Simulation summary

Calculations on surface-bound AlCl₄ on aluminum-terminated RuAl(100) with RPBE//rev-vdW-DF2 (remark: the same calculation in rev-vdW-DF2 missed its lab check) yield a formation energy relative to Al(s), HCl(g) and H₂(g) of -6.10 eV. Calculations on the etch step (*N)2(*NH)SnF + HF(g) → (*N)2SnF2···*NH2 (HF adding across the Sn-N back bond (to *NH); Sn in place of the reacting Si atom) on β-phase Si₃N₄ (0001) surface functionalized with NH₂ at 6.0 groups/nm² and NH at 6.0 groups/nm² (simulation box with 1.50 nm² in-plane area) with rev-vdW-DF2//r2SCAN+rVV10 (remark: not checked against measurements) yield a pre-reaction adsorption energy (negative = favorable) of -0.74 eV and an energy change on forming the product from the separated reactants of -1.11 eV. Calculations on the gas-phase reaction ScCl2(NEtMe) → ScCl2 + NEtMe with CCSD(T)//PBE0-D3(BJ) (remark: not checked against measurements) yield a bond strength as the dissociation enthalpy at T = 298 K of 387.2 kJ/mol. Calculations on the aqueous cleavage of the Si-H bond of Si(AsH2)(SiH3)(OH)-H (a cluster model of silicon with arsenic) by F⁻ (3 further explicit waters, etchant at 1 mol/L, associative path) with ωB97M-V/SMD//B3LYP-D4 (remark: this method missed its lab check; in ωB97M-V/SMD it lies below a neighboring minimum, so is no barrier from that side) yield a free energy of the H-transfer transition state TS3 relative to the isolated reactants at 25 °C of 59.8 kJ/mol.